rev-vdW-DF2 with HSE06 band edges gives Ru_Zr in tetragonal ZrO2 (using elemental reference phases for the atomic chemical potentials) (remark: not checked against measurements) an energy of defect formation with the Fermi level at the gap centre of 9.26 eV and a stable charge state q at midgap E_F of 0.00 e.
transition-state theory on r2SCAN+rVV10 predicts that the reaction O-[C3H9Si]* + SiH2(NEt2)2 → O-SiH2(NEt2)* + [C3H9Si]NEt2 (SiH2(NEt2)2 = bis(diethylamino)silane) at a full inhibitor layer of (dimethylamino)trimethylsilane (bound by SiMe3(NMe2) + H* → SiC3H9* + C2H7N; 0.7 per nm²) on SiOCH model surface of methylated a-SiO2 (2.8 Si-CH3/nm², 1.4 OH/nm²) (supercell area 1.45 nm², p_gas = 10 Pa) (remark: not checked against measurements; an unconfirmed saddle; one patch of a glass that a learned potential made; the slab may have a lower form; with estimated vibrations) has a log10(ν / s⁻¹) of the reaction out of the adsorbed state at 250 °C of 11.4 and a log10 of the forward rate constant from the adsorbed state (s⁻¹) at 250 °C of -6.3.
r2SCAN ΔSCF on r2SCAN+rVV10 geometries predicts that a C atom (in C6H18N3Sn; bonded to 3 H and N; one of 6 alike) of reacted Sn(NMe2)4 (split into C6H18N3Sn (on Ti) and C2H6N (on Ti)) on clean TiN(100) (coverage = 0.86/nm2) (remark: not checked against measurements; other products may be lower) has a ΔE_initial(C 1s) relative to C bonded to 3 H and N in Sn(NMe₂)₄(g), after adding the work function Φ of the adsorbate-free surface of -0.20 eV.
r2SCAN+rVV10 gives H2O adsorbed on a full inhibitor layer of HCOOH (bound by HCOOH → CHO2* + ½ H2; 6.7 per nm²) on clean (111) facet of Cu (1.48 nm² supercell) (remark: includes a rearrangement of the surface) a d(O_ads–Cu_surf), shortest of 2.05 Å, a d(H_ads–O_surf), shortest of 1.66 Å and a net Bader charge on the adsorbed molecule of 0.07 e.
rev-vdW-DF2 predicts that an ordered monolayer of the phosphonic acid C4H11O3P (R-PO(OH)2 → RPO3H* + ½ H2, R = butyl) on clean Ta(110) single-crystal surface (grafting density 3.72 molecules/nm², 2 per simulation cell) (remark: this kind of calculation missed its lab check; such tilts were far too large) has a mean tilt angle θ of the tails relative to the surface normal of 59.5 °.
r2SCAN+rVV10 predicts that a 3-layer stack of BN in Ab Ca Ac stacking (stacking sequence read from the bottom up, capital letters denote anions) (remark: not checked against measurements) has a valence-band maximum (VBM) energy referenced to the upper vacuum level, at a fraction 0.95 of the path from Γ to K of -6.092 eV, a layer 1 character of the valence-band maximum (bottom layer = 1) of 1 %, a layer 2 character of the valence-band maximum (bottom layer = 1) of 39 %, a layer 3 character of the valence-band maximum (bottom layer = 1) of 59 %, a conduction band minimum at M relative to the top vacuum level of -1.116 eV and a wavefunction weight on layer 1 from the bottom at the conduction band edge E_c of 30 %.
HISS predicts that interstitial Mo in diamond cubic Si (space group Fd-3m) (net spin 1 μB at charge +1 and 0 μB at charge 0) (remark: such values missed their lab check) has a vertical photoluminescence energy for electron capture at charge +1 of 0.80 eV, a vertical photoionization energy for electron emission from charge state 0 of 0.99 eV, a vertical luminescence energy for valence-band hole capture, initial defect charge 0 of 0.42 eV and a vertical hole photoionization energy of the defect in charge state +1 of 0.62 eV.
LAK on r2SCAN geometries predicts that an O atom (bonded to 2 In and 1 Zn; 3.76 Å from the defect) at interstitial H (charge +1; as a hydroxyl; nearest metals In at 2.5 Å, Zn at 2.6 Å, In at 2.6 Å, Zn at 2.7 Å and Ga at 2.9 Å) in low-density amorphous InGaZnO4 (5.53 g/cm³) (remark: such values missed their lab check; a learned potential made the glass; includes a lasting rearrangement of the glass) has a ¹⁷O C_Q of 4.59 MHz.
r2SCAN+rVV10 predicts that P on As's site in α-As2Te3 (space group C2/m) (on the 4i site with 3 Te neighbours at a mean 2.67 Å) has a Bader charge of the P atom in charge state 0 of -0.16 e.
r2SCAN with HSE06 band edges predicts that Pd_Ti in rutile (TiO2) (remark: less sure for a partly filled d or f shell; a charge may not be stable; the host's gap is unsure) has an acceptor level (-1/0) above E_v of 2.01 eV, an acceptor level (-1/0) below E_c of 1.37 eV, a double acceptor level (-2/-1) above E_v of 2.20 eV and a double acceptor level (-2/-1) below E_c of 1.18 eV.
r2SCAN+rVV10 predicts that Mg adatom (single atom) on defect-free freestanding graphene (where the adatom comes to rest) has a net Bader charge of Mg of 0.06 e, a Hirshfeld moment on Mg of 0.00 μ_B, a total magnetic moment of 0 μ_B and a d_min(Mg–C) of 3.88 Å.
HSE06 on r2SCAN+rVV10 geometries predicts that La/Mo co-doped tetragonal HfO2 (P42/nmc) with 12.5% La and 6.25% Mo on the cation sites (stress-free, Hf26La4Mo2O64 SQS supercell, one configuration) (remark: not checked against measurements; the tetragonal cell is distorted, and is tetragonal only on average) has a theoretical E_gap (counting any defect levels) of 3.63 eV.
RPBE gives interstitial C at the (10 -6 -4 1)/(8 -6 -2 -9) asymmetric grain boundary (70°) of hcp Ru (MLIP stability rank 79/94 (rank 1 most stable), solute coverage 0.99 atoms/nm²) (remark: not checked against measurements) an impurity segregation energy from the most stable site in the ruthenium bulk (negative if the impurity is bound) of 0.08 eV.
r²SCAN predicts that a C_O-N_O pair in ordered Hf0.5Zr0.5O2 (space group Pc) (polar orthorhombic phase, Hf and Zr in alternate (001) planes, charge +1, at a 4-fold site of O, C1 symmetry, atom: the defect's N, with 1 C, 2 Zr, 2 Hf and 1 O as neighbours) has an on-site IFC along the stiffest principal axis (rest of the lattice fixed) of 48.5 eV/Å², a middle eigenvalue of the on-site force-constant matrix with all other atoms held fixed of 18.7 eV/Å² and a lowest eigenvalue of the single-atom Hessian (all other atoms frozen) of 6.34 eV/Å².
HSE06 on r2SCAN+rVV10 geometries gives scandium-doped wurtzite GaN, 33.3% of cation sites, column-ordered along the c direction (unstressed, Ga32Sc16N48 simulation cell, polarization switching of 48 f.u. along the lowest unconstrained path identified) a theoretical E_gap (at the transition state) of 3.37 eV.
ωB97X-D3(BJ) predicts that the gas-phase oxidative addition IrCp(CO) + SiH2Cl2 → IrH(SiHCl2)Cp(CO) has a Hirshfeld stockholder charge of the first reactant's iridium atom of 0.03 e, a bond distance d(Si–H) (reactant 2, reacting bond) of 1.47 Å, a Mayer's bond order for the reacting silicon-hydrogen bond in the second-listed reactant of 0.94 and a Hirshfeld charge on Si in the second reactant of 0.35 e.
r2SCAN with HSE06 band edges gives F_i in zinc-blende AlP (remark: a lower state may be missing) a most positive thermodynamically stable charge state of 1 e and a lowest stable charge state of -1 e.
LAK on r2SCAN geometries predicts that an O atom (bonded to 3 Ga; 2.78 Å from the defect) at interstitial H (charge +1; as a hydroxyl; nearest metals Ga at 2.4 Å, Ga at 2.5 Å, Ga at 2.5 Å, Zn at 2.6 Å and Zn at 2.7 Å) in Ga-Zn-O in the amorphous phase (Ga:Zn at. ratio 1:1) (remark: such values missed their lab check; a learned potential made the glass) has a ¹⁷O C_Q of 4.02 MHz.
ωB97M-V//ωB97X-D3(BJ) gives F-atom loss on electron ionization of gaseous TiHF2 (products: TiHF⁺ + F + 2 e⁻) (remark: not checked against measurements) a thermochemical threshold E_th(0 K) of 13.94 eV.
HSE06 + transition-state theory with r2SCAN prefactors predicts that V_O in amorphous In-Ga-Zn-O (In:Ga:Zn = 5:1:6 at. ratio) (site-averaged value) (remark: a learned potential made the glass; not checked against measurements) has a lg(k/s⁻¹) of lowest-barrier vacancy hopping at 100 °C in charge state +2 of 5.8, a lg(k/s⁻¹) of lowest-barrier vacancy hopping at 250 °C in charge state +2 of 7.7 and a lg(k/s⁻¹) of lowest-barrier vacancy hopping at 400 °C in charge state +2 of 8.9.
r²SCAN gives silver diffusion by exchange with a vacancy in WSi2 (space group I4/mmm) (Si sublattice, paired with V_Si, rich limits at the elemental references or the onset of spontaneous vacancy formation, other compounds not considered) (remark: this method missed its lab check; may not be converged with the cell's size; diffusion in real samples may be far faster) a W-rich activation energy for diffusion via equilibrium vacancies of 2.60 eV and a Si-rich activation energy for diffusion via equilibrium vacancies of 3.07 eV.
rev-vdW-DF2 gives Ni(111) with adsorbed CH2CHCHO (remark: this method missed its lab check) a binding energy to the surface (negative if bound) of -1.84 eV and a ΔE_f (vs. CH4(g), H2O(g), H2(g)) of 2.75 eV.
HSE06 on r2SCAN+rVV10 geometries gives a substrate-free HfO2 film 6 cation layers thick, cut parallel to the (001) plane of the tetragonal P42/nmc crystal (top and bottom surfaces each with 1 HCl added per 25 Å², Miller indices of the 3.6 × 3.6 × 5.2 Å cell) (remark: not checked against measurements) a relative energy of the parent bulk polymorph, referenced to bulk monoclinic P21/c of 154.7 meV per cation.
rev-vdW-DF2 predicts that vanadium on W's site beside an adatom of H in free-standing monolayer 2H-WS2 (remark: the same atoms are lower as another defect; a lower bound, as the guest's own compounds aren't counted; not checked against measurements) has a defect formation energy (DFE) for charge state 0 (W-rich, V source: bcc V, H source: H2 gas) of 0.33 eV and a defect formation energy (DFE) for charge state 0 (S-rich, V source: bcc V, H source: H2 gas) of -2.16 eV.